1. NH3 adsorbed on Ru(0001) precovered with 5.9 N per nm², 1.02 nm² cell: rev-vdW-DF2 net adsorbate charge (Bader partitioning of the electron density) 0.18 e, ΔΦ_ads -0.84 eV, maximum harmonic vibrational wavenumber of the adsorbate 3416 1/cm
2. MoO₂(C₂H₅)Cl* on Mo(110): rev-vdW-DF2 net adsorbate charge (Bader partitioning of the electron density) -2.37 e, adsorption-induced work function change at a coverage of one adsorbate per 1.12 nm² -0.58 eV, maximum harmonic vibrational wavenumber of the adsorbate 2985 1/cm
3. SiMe3(OH) adsorbed on α-cristobalite SiO2(101) with 2.4 OSiMe3 and 2.4 OH per nm², coverage 0.61 per nm², intact: r2SCAN+rVV10 (remark: distant slab atoms move, so it may depend on the cell's size; one of several forms of this termination) Bader net charge on the adsorbed molecule or its fragments 0.02 e, adsorbate-induced shift of the vacuum level -0.04 eV
4. CH₃CH(CH₃)O adsorbed on C49 TiSi₂(021) with Si termination (a < c < b setting): rev-vdW-DF2 net adsorbate charge (Bader partitioning of the electron density) -0.81 e, adsorption-induced work function change at a coverage of one adsorbate per 1.36 nm² -0.57 eV, maximum harmonic vibrational wavenumber of the adsorbate 3022 1/cm
5. AlCl3 adsorbed on fluorinated wurtzite ZnO(10-10), with 11.9 F per nm², coverage 0.75 per nm², intact: r2SCAN+rVV10 (remark: the surface is metastable, as it has a lower form; at best metastable, as a reacted form is lower in r2SCAN+rVV10; a bond of the surface opens) Bader net charge on the adsorbed molecule or its fragments 0.22 e, adsorbate-induced shift of the vacuum level -0.15 eV
6. Rh(CO)4 adsorbed on Rh(111) precovered with 4.0 CO per nm², 1.01 nm² cell: rev-vdW-DF2 (remark: a ligand is bound by another atom than usual) net adsorbate charge (Bader partitioning of the electron density) -0.32 e, ΔΦ_ads -0.10 eV, maximum harmonic vibrational wavenumber of the adsorbate 2061 1/cm
7. cyclo[CCCH2CHCHCHCHCH] adsorbed on Cu(111): rev-vdW-DF2 net adsorbate charge (Bader partitioning of the electron density) -0.69 e, adsorption-induced work function change at a coverage of one adsorbate per 0.9 nm² -0.97 eV, maximum harmonic vibrational wavenumber of the adsorbate 3048 1/cm
8. OH adsorbed on Si-terminated CoSi2(111) precovered with 5.4 SiCl per nm², 1.12 nm² cell: rev-vdW-DF2 net adsorbate charge (Bader partitioning of the electron density) -0.81 e, ΔΦ_ads 0.01 eV, maximum harmonic vibrational wavenumber of the adsorbate 3666 1/cm